Simulation summary

Q: What does r2SCAN+rVV10 give for a P atom (bonded to 3 H, and to Ni of the surface) of intact adsorbed PH3 on bare NiAl(110) surface (surface coverage 1.08 nm⁻²)?
A: The shortest bond length P-H is 1.41 Å, the longest bond length P-H is 1.42 Å, the bond length P-Ni (to the surface) is 2.15 Å and the height above the adsorbate-free surface's top heavy atom is 2.2 Å.

Task: estimate the r2SCAN result for a Ga atom (bonded to 4 O; 3.95 Å from the defect) at an O vacancy (charge +2; the missing O was bonded to 2 In and 1 Ga; nearest metals In at 2.2 Å, Ga at 2.3 Å, In at 2.4 Å, In at 3.3 Å and Ga at 3.6 Å) in amorphous InGaZnO4 of low density (5.53 g/cm³) (remark: such values missed their lab check; a learned potential made the glass; the sign means little, as η is near 1).
Answer: quadrupole coupling C_Q of ⁷¹Ga -10.2 MHz and field-gradient asymmetry η 0.94

Task: estimate the HSE06 result for the C_O-Cu_i associate in quartz (silicon(IV) oxide) (P3_221) (charge 0, spin 1/2, about C1 symmetry, nucleus: O with 2 Si at 1.61 to 1.63 Å, 2.79 Å from the atom with the most spin).
Answer: isotropic ¹⁷O hyperfine coupling a -3.62 MHz, axial ¹⁷O hyperfine coupling b (A∥ = a + 2b) -3.23 MHz, quadrupole coupling eQVzz/h of ¹⁷O -5.19 MHz, field-gradient asymmetry η 0.29, net spin on the atom (in its Voronoi cell) 0.018 electrons and net s spin on the atom (in its PAW sphere) 0.001 electrons

Task: estimate the r2SCAN + Kubo-Greenwood on PBEsol geometries result for Al randomly substituted for Ta in Ta2N (tantalum heminitride) (P-3m1) (c = 6.1/100 per lattice site, or 9% relative to Ta sites only, static ions, directional average) (remark: not checked against measurements).
Answer: residual resistivity 50.0 μΩ cm and residual resistivity per defect concentration 8.2 μΩ cm per % of sites

Task: estimate the harmonic transition-state theory on rev-vdW-DF2 result for cyclo[C(CH2CH3)(O)CCCHCH]* + * → cyclo[C(CH2CH3)(O)CCCCH]* + H* over Ru(10-15) (remark: this method missed its lab check on barriers).
Answer: log10 of the forward rate constant in s⁻¹ (200 °C) 6.8, log10 of the forward rate constant in s⁻¹ (300 °C) 7.9, log10 of the forward rate constant in s⁻¹ (400 °C) 8.8 and log10 of the backward rate constant in s⁻¹ (300 °C, per site at unit coverages) 6.9

Task: estimate the DD-RSH-CAM result for the point defect Ru_La in hexagonal lanthanum(III) oxide (P-3m1) (remark: less sure for a partly filled d or f shell; r2SCAN misplaces the host's 4f levels; the host's gap may be too wide).
Answer: transition level above valence band (+2/0) 2.57 eV, transition level below conduction band (+2/0) 3.71 eV, transition level above valence band (0/-1) 3.89 eV, transition level below conduction band (0/-1) 2.39 eV, transition level above valence band (-1/-2) 4.62 eV and transition level below conduction band (-1/-2) 1.67 eV

Task: estimate the rev-vdW-DF2 result for H adatom overlayer on Si-terminated TiSi2(111) (C54 phase) (slab cell with a surface area of 1.36 nm²) (remark: not checked against measurements; the surface itself rearranges; lies above a mixture of thinner and denser layers in rev-vdW-DF2).
Answer: mean formation energy per adsorbate (6.6 per nm², against H2(g)) -0.19 eV, mean formation energy per adsorbate (8.8 per nm², against H2(g)) -0.16 eV and mean formation energy per adsorbate (11.0 per nm², against H2(g)) -0.14 eV

Task: estimate the r2SCAN with HSE06 band edges result for interstitial W in cubic SrTiO3 (Pm-3m) (remark: a lower state may be missing; an unsure finite-size correction).
Answer: zero phonon line (hole capture at charge +5) 2.02 eV, relaxation energy (hole capture at charge +5) 0.86 eV, mean phonon energy (hole capture at charge +5) 62 meV, lower bound on the Huang Rhys factor (hole capture at charge +5) 13.7, classical barrier to nonradiative capture (hole capture at charge +5) 0.40 eV and emission width at 300 K (hole capture at charge +5) 0.60 eV

Q: What does one-shot HSE06 on r2SCAN+rVV10 orbitals and geometries give for an unsupported (001) nanosheet of 6 cation layers taken from the θ polymorph of Al2O3 (C2/m) (indexed on a 11.8 × 2.9 × 5.6 Å cell, 2×1 cell, with 2 × (O replaced by NH) on each face per 34 Å² cell) (remark: not checked against measurements; sensitive to the arrangement of H)?
A: The change in ionisation energy from the bare film (from the bulk band edge, mean of both faces) is -1.28 eV.

Task: estimate the LDA result for a parallel bilayer of H-WTe2 on H-MoTe2 midway between AbA BcB and AbA CaC stacking (stacking listed bottom to top, anions in uppercase, layers strained to a common in-plane lattice constant) (remark: not checked against measurements).
Answer: energy relative to AbA BcB stacking 23.81 meV per unit cell, interlayer spacing between the facing atomic planes 3.524 Å and electrostatic potential step (vacuum above minus below) 39.3 mV

Q: What does ωB97M-V//ωB97X-D3(BJ) give for gaseous PH(NH2) (name: amidohydridophosphorus)?
A: The P 3p share of the extra electron's orbital in the relaxed anion is 96 % and the root-mean-square radius of the extra electron's orbital in the relaxed anion is 1.7 Å.

Q: What does HSE06 ΔSCF on r2SCAN geometries give for an In atom (with a share of the trapped electrons; neighbours O at 2.10, 2.15 and 2.23 Å; nearest metal Zn at 2.78 Å; 1.76 Å from the defect) at an O vacancy (charge 0; the missing O was bonded to 1 In and 2 Zn; nearest metals In at 1.8 Å, Zn at 1.8 Å, Zn at 2.2 Å, Zn at 2.8 Å and In at 3.4 Å) in amorphous In-Ga-Zn oxide (In:Ga:Zn = 1:1:2) (remark: not checked against measurements; a learned potential made the glass)?
A: The core-level In 3d binding-energy shift (relative to its element's mean in the defect-free film) is -0.48 eV.

Task: estimate the r2SCAN+SOC result for ZrMoP (P-62m) (r2SCAN structure).
Answer: product ρλ of resistivity and mean free path (constant mean free path, along a) 41.5 ×10⁻¹⁶ Ω m², product ρλ of resistivity and mean free path (constant mean free path, along c) 17.8 ×10⁻¹⁶ Ω m² and product ρλ of resistivity and mean free path (constant mean free path, from the conductivity's mean over directions) 28.7 ×10⁻¹⁶ Ω m²

Task: estimate the r2SCAN+rVV10 result for an Sc_Al–V_N pair at the 180° domain wall lying in the (10-10) plane of wurtzite AlN (zigzag inversion domain boundary IDB*, charge state +1, defect at fractional coordinates (0.333, 0.667, 0) and (-0.333, 0.333, 0) of the non-polar parent cell, one defect per 185 Å² of wall).
Answer: shortest bond of Sc (at its best place at the wall) 2.01 Å, Bader charge of Sc (at its best place at the wall) 1.80 e, shortest bond of Sc (in its preferred domain) 2.02 Å and Bader charge of Sc (in its preferred domain) 1.79 e

Q: What does r2SCAN+rVV10 give for single Ta adatom on a free-standing pristine InSe monolayer (landing site, 64 atoms in the sheet supercell)?
A: The highest filled level relative to the vacuum (on the atom's side) is -5.34 eV and the lowest empty level relative to the vacuum (on the atom's side) is -4.63 eV.

Q: What does RPBE ΔSCF on r2SCAN+rVV10 geometries give for a Cl atom (bonded to Ti, and to Ir of the surface; one of 2 alike) of intact adsorbed TiCl4 on 0.25 ML O(fcc)/Ir(111)-(2×2) (surface coverage 0.98 nm⁻²) (remark: its lab check passed, but had no case like this)?
A: The core-level Cl 2p3/2 binding energy (from the Fermi level, calibrated to one measured line) is 198.14 eV.

Q: What does rev-vdW-DF2 give for the band of the antisymmetric Hf-F stretch of F bonded to two Hf (mixed with the skeletal bend at Hf bonded to five F and O; one mode per cell) on amorphous HfO2 with 6.7 F atoms/nm² (1.2 nm² per periodic cell) (remark: such values missed their lab check in r2SCAN+rVV10; one small patch, and a learned potential made the glass)?
A: The harmonic wavenumber is 375 cm-1.

Q: What does ωB97M-V/SMD//B3LYP-D4 give for the TS1 structure for attack of H3PO4 on Ti(OH)3-OTi(OH)3 (a molecular model of TiO2) leading to Ti–O cleavage in water (3 further explicit waters, etchant at 1 mol/L, a path on which the metal first binds the new group; at this point: Ti-O forms)?
A: The Ti-O Wiberg bond order (bond to the leaving group) is 0.98, the intrinsic atomic orbital charge on the central Ti is 1.53 e, the intrinsic atomic orbital charge on the leaving O is -0.74 e and the Ti-O Wiberg bond order (forming bond) is 0.07.

Q: What does HSE06 give for a normal Si-Si linkage near the interface of Si-lattice-matched strained Si0.75Ge0.25(001) with SiO2 (distance into Si0.75Ge0.25 from interface 1: 1.6 Å, first coordination shell of 1 O and 3 Si) (remark: one site in one model; one charge is only metastable; this method missed its lab check)?
A: The transition level above valence band of amorphous SiO2 (+2/0) is 3.03 eV, the transition level below conduction band of amorphous SiO2 (+2/0) is 4.44 eV, the transition level above valence band of Si0.75Ge0.25 (+1/0) is -1.12 eV, the transition level below conduction band of Si0.75Ge0.25 (+1/0) is 2.04 eV, the transition level above valence band of amorphous SiO2 (+1/0) is 2.62 eV and the transition level below conduction band of amorphous SiO2 (+1/0) is 4.85 eV.

Q: What does LC-ωPBE-D3(BJ)/SMD//B3LYP-D4 with no outer waters give for the aqueous conversion of [Mo(OH)4(H2O)2] (distorted octahedral, triplet) to [Mo(OH)4(H2O)] (trigonal bipyramidal, triplet) (water gained or lost referenced to the liquid) (remark: not checked against measurements)?
A: The standard Gibbs energy change at 25 °C is -9.7 kJ/mol.

Task: estimate the rev-vdW-DF2//r2SCAN+rVV10 result for the reaction Hf* + 4 F* + Hhfac(g) → HfF3(hfac)(g) + HF(g) at the added Hf atom (originally bonded to 6 F) on (100) HfF4 with one additional HfF4 unit (1.52 nm² slab cell) (remark: r2SCAN+rVV10 missed its lab check on which materials etch).
Answer: overall reaction energy per atom removed 1.37 eV

Q: What does r2SCAN ΔSCF on r2SCAN+rVV10 geometries give for a surface Si atom (bonded to 5 Ni; level with the surface's top heavy atom; one of 4 alike) of clean (010) face of orthorhombic NiSi (Pnma, shortest axis b) (remark: its lab check passed, but had no case like this; the thin slab distorts; the surface is metastable, as it has a lower form)?
A: The core-level Si 2p3/2 binding energy (from the Fermi level, calibrated to one measured line) is 99.49 eV, the core-level Si 2p3/2 binding-energy shift (relative to the substrate's own line) is -0.08 eV, the initial-state part of the Si 2p3/2 shift (relative to the substrate's own line) is 0.09 eV and the final-state (screening) part of the Si 2p3/2 shift (relative to the substrate's own line) is -0.17 eV.

Task: estimate the r2SCAN result for a Ga atom (bonded to 4 O and 1 H; to 4 O without the defect; 1.96 Å from the defect) at interstitial H (charge -1; as H on metal; nearest metals Ga at 1.6 Å, Ga at 2.0 Å, Ga at 2.7 Å, Ga at 2.8 Å and Ga at 3.2 Å) in Ga2O3 with an amorphous structure (remark: such values missed their lab check; a learned potential made the glass; usually not the lowest form at this charge; the sign means little, as η is near 1).
Answer: quadrupole coupling C_Q of ⁷¹Ga 14.3 MHz and field-gradient asymmetry η 1

Q: What does B2GP-PLYP-D3(BJ)//ωB97X-D3(BJ) give for the gas-phase dissociation Fe(CO)5 → Fe(CO)4 + CO (remark: not checked against measurements; the double hybrid and the other functionals disagree; a ground state's spin is unsure; spin-contaminated)?
A: The bond dissociation energy at 0 K is 3.37 eV.

Q: What does LAK on r2SCAN geometries give for an O atom (bonded to 2 Ga and 1 Zn; 3.50 Å from the defect) at an O vacancy (charge 0; the missing O was bonded to 2 Ga and 1 Zn; nearest metals Ga at 1.6 Å, Ga at 1.8 Å, Zn at 2.5 Å, Ga at 3.0 Å and Ga at 3.3 Å) in a-Ga-Zn-O (cation ratio Ga:Zn = 5:1) (remark: such values missed their lab check; a learned potential made the glass)?
A: The quadrupole coupling C_Q of ¹⁷O is 4.82 MHz.

Task: estimate the ωB97M(2) with measured sublimation enthalpies result for the reaction Mo(PhEt)2(g) + 22/3 (CH3)2NNH2(g) → Mo(s) + 22/3 CH3NCH2(g) + 22/3 HCN(g) + 26/3 CH4(g) (PhEt: ethylbenzene) (remark: the same calculation in ωB97M-V missed its lab check).
Answer: reaction enthalpy at 298 K 1.89 eV

Task: estimate the r2SCAN-D4//ωB97X-D3(BJ) result for gaseous SiCl2I2 (name: dichlorodiiodosilane).
Answer: adiabatic ionization energy 9.26 eV

Q: What does LAK on r2SCAN geometries give for a Zn atom (bonded to 4 O at 1.92 to 2.06 Å) (the higher in coupling of 2 such) in amorphous InGaZnO_x (In/Ga/Zn molar ratio 1/3/2) (pristine, quenched model 3) (remark: such values missed their lab check; a learned potential made the glass)?
A: The quadrupole coupling C_Q of ⁶⁷Zn is 33.4 MHz.

Task: estimate the PBEsol result for Mg/W co-substituted wurtzite AlN with cation-site fractions of 6.25% Mg and 2.08% W (0 GPa, Al44Mg3WN48 quasirandom supercell, single configuration).
Answer: static permittivity perpendicular to c (at fixed strain) 8.66 and static permittivity along c (at fixed strain) 10.66

Q: What does HSE06 on r2SCAN geometries give for an O atom (bonded to 1 In, 1 Ga and 2 Zn; 2.70 Å from the defect) at interstitial H (charge -1; as H on metal; nearest metals Zn at 1.7 Å, In at 1.9 Å, In at 2.8 Å, Zn at 3.0 Å and Zn at 3.2 Å) in amorphous InGaZnO_x (In/Ga/Zn molar ratio 3/1/2) (remark: such values missed their lab check; a learned potential made the glass; usually not the lowest form at this charge; includes a lasting rearrangement of the glass)?
A: The quadrupole coupling C_Q of ¹⁷O is -2.33 MHz.

Q: What does B2GP-PLYP-D3(BJ)//ωB97X-D3(BJ) give for dissociative ionization of gas-phase LaOF by electron impact to give LaF⁺ + O + 2e⁻ (remark: not checked against measurements)?
A: The thermochemical threshold energy at 0 K is 12.88 eV.

Task: estimate the DD-PBE0 on HSE06 geometries result for the B_Si-S_Si associate in diamond cubic elemental silicon (charge 0, spin 1/2, about C3v symmetry, nucleus: S with 3 Si at 2.32 to 2.33 Å, part of the defect, 3.06 Å from the atom with the most spin) (remark: probably depends on the cell's size).
Answer: quadrupole coupling eQVzz/h of ³³S 19.9 MHz and net spin on the atom (in its Voronoi cell) 0.027 electrons